Q: What does r²SCAN+rVV10 give for hexagonal Ba2AgAuBi2 in P-6m2, no. 187?
A: The ⟨q_Bader⟩(Ba) is 1.33 e, the ⟨q_Bader⟩(Ag) is -0.37 e, the ⟨q_Bader⟩(Au) is -0.81 e and the ⟨q_Bader⟩(Bi) is -0.74 e.

Q: What does r2SCAN give for monoclinic HfAuSi in C2/m, no. 12?
A: The ⟨q_Bader⟩(Hf) is 1.60 e, the ⟨q_Bader⟩(Au) is -1.12 e and the ⟨q_Bader⟩(Si) is -0.47 e.